DFT results

BaAuIn (space group P$\bar{6}$2m)
functional: DFT (r2SCAN)
abs. cross section per particle volume (small sphere in water, 400–700 nm): 23 μm²/μm³
abs. cross section per particle volume (small sphere in water, 700–1350 nm): 6.1 μm²/μm³

Sr$_2$Al$_3$Ge (space group Pmm2)
functional: DFT (r2SCAN)
abs. cross section per particle volume (small sphere in water, 400–700 nm): 12 μm²/μm³
abs. cross section per particle volume (small sphere in water, 700–1350 nm): 6.2 μm²/μm³

Sc$_4$Rh$_2$Ir (space group R$\bar{3}$m)
functional: DFT (r2SCAN)
abs. cross section per particle volume (small sphere in water, 400–700 nm): 19 μm²/μm³
abs. cross section per particle volume (small sphere in water, 700–1350 nm): 5.0 μm²/μm³

Sc4SnAsSe2 (space group P2/m)
functional: DFT (r2SCAN)
abs. cross section per particle volume (small sphere in water, 400–700 nm): 16 μm²/μm³
abs. cross section per particle volume (small sphere in water, 700–1350 nm): 7.4 μm²/μm³

Ti8MoSi2 (space group C2/m)
functional: DFT (r2SCAN)
abs. cross section per particle volume (small sphere in water, 400–700 nm): 13 μm²/μm³
abs. cross section per particle volume (small sphere in water, 700–1350 nm): 4.5 μm²/μm³

Nb$_4$In$_2$CN (space group P$\bar{3}$m1)
functional: DFT (r2SCAN)
abs. cross section per particle volume (small sphere in water, 400–700 nm): 12 μm²/μm³
abs. cross section per particle volume (small sphere in water, 700–1350 nm): 6.1 μm²/μm³

SrLaIr4Ge4 (space group P4/mmm)
functional: DFT (r2SCAN)
abs. cross section per particle volume (small sphere in water, 400–700 nm): 15 μm²/μm³
abs. cross section per particle volume (small sphere in water, 700–1350 nm): 6.7 μm²/μm³

Sr$_2$Ga$_3$Si (space group P$\bar{6}$m2)
functional: DFT (r2SCAN)
abs. cross section per particle volume (small sphere in water, 400–700 nm): 11 μm²/μm³
abs. cross section per particle volume (small sphere in water, 700–1350 nm): 9.2 μm²/μm³